Calculated properties

Formula & Symmetry & System & Method & Remark & Sn 3d binding-energy shift from the defect-free crystal in the initial-state approximation (average of 2 atoms 3.1 Å from the defect center) [eV] & Sn 3d binding-energy shift from the defect-free crystal in the initial-state approximation (average of 4 atoms 3.6 Å from the defect center) [eV] \\
\hline
rutile SnO$_{2}$ & P4$_{2}$/mnm, tetragonal & substitutional Si impurity at the Sn site, charge state 0 & DFT (r2SCAN) & such values missed their lab check, which had only other elements & 0.16 & 0.04 \\